First-principles data

MgAlGaHfO6 in No. 146 by HSE06 hybrid DFT → formation energy -2.92 eV per atom
Sr3Au4Al2 in No. 12, (0 1 0) surface plane, film thickness 4.6 Å by DFT (PBEsol) → density of states within about 0.2 eV of the Fermi level 0.595 states/eV per atom
TiCoNiZn in F-43m, (110) surface, 8.1 Å film by r2SCAN meta-GGA → mean distance to the nearest neighbour 2.407 Å, distance between the film's outermost nuclei 6.522 Å, shortest distance between two atoms 2.324 Å
ZrIrP in No. 189 by DFT (PBEsol) → formation energy -1.19 eV per atom